Simulation summary

We ran DFT-r2SCAN on LiHf2Mo (Fm-3m) and found that its magnetic moment per atom is 0.00 μB/atom.